With HISS, we obtain for WNb3Si3Ge (space group Pm) a calculated energy gap of 0.00 eV. Calculations on TiRu2RhAl2 intermetallic (space group Cmmm) with vdW-DF3-opt2 yield a calculated energy gap of 0.00 eV. With HSE06, we obtain for Fe9ZnCd2 intermetallic (space group Cmmm) a calculated energy gap of 0.00 eV. With HSEsol+SOC, we obtain for V6InSb (space group Pm-3) a calculated energy gap of 0.00 eV. With HISS, we obtain for Pd5In intermetallic (space group P-62m) (in the Ag5In lattice) a calculated energy gap of 0.00 eV. With HSE06, we obtain for YScAl4 (space group F-43m) a calculated energy gap of 0.00 eV. Calculations on CaGeO3 (space group Pm-3m) (in the CaSiO3 lattice) with HSE06 yield a calculated energy gap of 4.90 eV. Calculations on strontium copper oxide (SrCu2O4) (space group Pmna) with PBEsol yield a calculated energy gap of 0.69 eV. Calculations on GaBP2 (space group P-4m2) ((110) in-plane biaxial strain of -1.2%) with PBEsol yield a calculated energy gap of 0.19 eV. Experiment gives unstrained ZnS (phase not stated) a band gap of 3.6 eV (bulk). With r²SCANh, we obtain for 15R-ZnS (space group R3m) (+1.6% biaxial strain in the (0001) plane) a calculated energy gap of 3.31 eV. With DD-PBE0, we obtain for Ba3SiO5 (space group P-43m) a calculated energy gap of 5.58 eV. With SG4, we obtain for Ba2Zn2SiPb (space group Amm2) a calculated energy gap of 0.00 eV. With PBEsol, we obtain for rhodium boride (RhB) (space group P63/mmc) a calculated energy gap of 0.00 eV. Calculations on CdIn4P4Se (space group R3m) with WC yield a calculated energy gap of 0.33 eV. With HSE06, we obtain for Ti2PdRhZn2In2 (space group P-4m2) a calculated energy gap of 0.00 eV. With optPBE-vdW, we obtain for Mo2PtCo intermetallic (space group Pmm2) a calculated energy gap of 0.00 eV. Calculations on HfTi2Os3Al6 (space group Imm2) with PBEsol yield a calculated energy gap of 0.18 eV. With r2SCAN, we obtain for cobalt strontium iodide (CoSr2I6) (space group C2/m) a calculated energy gap of 0.67 eV. Calculations on Pt2CuAl intermetallic (space group Pmmm) with HSE06 yield a calculated energy gap of 0.00 eV. With r2SCAN, we obtain for Hg3CdSe4 (space group R3m) a calculated energy gap of 0.00 eV. Calculations on Rb2AgZrOF5 (space group I4mm) (in the Rb2NaZrOF5 lattice) with optPBE-vdW yield a calculated energy gap of 2.76 eV. With HSE06+D3(BJ), we obtain for SbSe2S3F (space group P1) (in the AsSe2S3F lattice) (remark: doubtful: it relaxed to a cell whose proportions differ from the given one's by over 8%) a calculated energy gap of 1.07 eV. With HISS, we obtain for MgGeSb2 (space group I-42d) a calculated energy gap of 1.35 eV. With r2SCAN, we obtain for Hf4GaGeC2 (space group P-6m2) a calculated energy gap of 0.00 eV.